Calculated properties

compound, case, functional, bond length from Ce to the ligand's phenolic O [Å], bond length from Ce to the ligand's phenolic OH [Å], shortest bond length from Ce to water [Å], longest bond length from Ce to water [Å]
[Ce(C₆H₅O₂)(H₂O)₇]2+ in water, "capped square antiprismatic, doublet, ligand bound by 1 phenolic O and 1 phenolic OH, protonated at coordinated phenolic O; ligand, in any protonation state: catecholate", B3LYP-D4/C-PCM with no outer waters, 2.320, 2.675, 2.600, 2.716